DFT results

uncovered (111) face of platinum, Mo atom (in F5Mo; bonded to 5 F, and to Pt of the surface) of the adsorbed product of the step MoF6 → MoF5* + F*, at a coverage of 0.94/nm² by PBEsol ΔSCF on r²SCAN+rVV10 geometries (remark: not checked against measurements; the program warned about the relaxation's electronic state; the product may have lower forms; less sure for a transition metal in a compound) => XPS chemical shift of Mo 3d5/2 vs. Mo bonded to 6 F in MoF6(g) (adsorbate-free surface work function added) -6.08 eV
hydroxylated (-111) surface of monoclinic HfO2 with 2.3 terminal and 2.3 bridging OH groups per nm², Mo atom (bonded to 4 N, and to 2 O of the surface) of intact adsorbed Mo(NtBu)2(NMe2)2, at a coverage of 0.57/nm² by PBEsol ΔSCF on r²SCAN+rVV10 geometries (remark: not checked against measurements; less sure for a transition metal in a compound) => core-level Mo 3d5/2 binding-energy shift (relative to Mo bonded to 4 N in gaseous Mo(NtBu)2(NMe2)2) 0.19 eV